Q: What does r2SCAN+rVV10 give for tricarbonyl(trimethylenemethane)ruthenium adsorbed on a full inhibitor layer of 1,3-dimethylimidazol-2-ylidene (bound by IMe → C5H7N2* + ½ H2; 3.4 per nm²) on clean (100)-oriented TiN surface (1.78 nm² cell) (remark: its electronic state is in doubt)?
A: The shortest distance from the molecule's C to an inhibitor's H is 2.58 Å, the height of the precursor's Ru above the undisturbed layer's top heavy atom is 1.7 Å and the net Bader charge of the adsorbed molecule is -0.18 e.

Q: What does transition-state theory on optB88-vdW//r2SCAN+rVV10 give for the reaction Hf(MeCp)2Me(OMe) → C14H19HfO* + H* (by C-H scission; Hf(MeCp)2Me(OMe) = methoxo(methyl)bis(methylcyclopentadienyl)hafnium) at a full inhibitor layer of aniline (bound by aniline → C6H6N* + ½ H2; 2.7 per nm²) on clean W(110) (1.48 nm² cell, gas at 10 Pa) (remark: not checked against measurements; with estimated vibrations)?
A: The Arrhenius activation energy of the reaction from the adsorbed state (250 °C) is 0.88 eV, the log10 of the rate constant of the reaction from the adsorbed state in s⁻¹ (250 °C) is 2.2, the log10 of the reverse rate constant in s⁻¹ (250 °C) is 4.6 and the log10 of the reaction probability per collision (250 °C) is -6.2.

Task: estimate the transition-state theory on r2SCAN+rVV10 result for HfCl4 adsorbed on a full inhibitor layer of benzoic acid (bound by PhCOOH + OH* → C7H5O2* + H2O; 5.0 per nm²), less one molecule per cell, on OH-terminated amorphous HfO2 (6.7 OH nm⁻²) (1.19 nm² cell) (remark: not checked against measurements; one patch of a glass that a learned potential made; with estimated vibrations).
Answer: Arrhenius activation energy of molecular desorption (250 °C) 0.41 eV, log10 of the prefactor of molecular desorption in s⁻¹ (250 °C) 16.5, log10 of the rate constant of molecular desorption in s⁻¹ (150 °C) 11.5, log10 of the rate constant of molecular desorption in s⁻¹ (250 °C) 12.5 and log10 of the rate constant of molecular desorption in s⁻¹ (350 °C) 13.1

Q: What does transition-state theory on rev-vdW-DF2//r2SCAN+rVV10 give for the reaction [C4H9S]* + HfCp2Me2 → Me* + [C4H9S]Hf(C5H5)2Me (HfCp2Me2 = bis(cyclopentadienyl)dimethylhafnium) at a full inhibitor layer of butanethiol (bound by BuSH → C4H9S* + ½ H2; 5.7 per nm²) on clean Ru(0001) (1.57 nm² cell, gas at 10 Pa) (remark: not checked against measurements; an inhibitor lifts off the surface, over an unknown barrier; from a constrained structure, not a true saddle; the final products' energy is unknown; with estimated vibrations)?
A: The log10 of the net rate per site in s⁻¹, ignoring competing reactions (150 °C) is -78.2, the log10 of the net rate per site in s⁻¹, ignoring competing reactions (250 °C) is -63.9 and the log10 of the net rate per site in s⁻¹, ignoring competing reactions (350 °C) is -54.2.

Q: What does RPBE//r2SCAN+rVV10 give for the reaction Mo(PhEt)2 → MoC8H10* + C8H10* (Mo(PhEt)2 = bis(ethylbenzene)molybdenum) on clean Cu(111) (1.48 nm² cell) (remark: r2SCAN+rVV10 missed its lab check on barriers; a structure isn't fully relaxed; the path was followed in a higher electronic state; the saddle may be that of another motion)?
A: The transition-state energy (relative to the separated reactants) is 2.48 eV.

Task: estimate the transition-state theory on rev-vdW-DF2//r2SCAN+rVV10 result for tricarbonyl(trimethylenemethane)ruthenium adsorbed on a full inhibitor layer of (3-aminopropyl)triethoxysilane (bound by APTES + H* → SiC7H18NO2* + C2H6O; 0.7 per nm²) on methylated amorphous SiO2 (a model of SiOCH), with 2.8 Si-CH3 and 1.4 OH per nm² (1.45 nm² cell, gas at 10 Pa) (remark: not checked against measurements; one patch of a glass that a learned potential made; the slab may have a lower form; with estimated vibrations).
Answer: log10 of the equilibrium fractional coverage by the intact molecule, ignoring reactions (250 °C) -8.7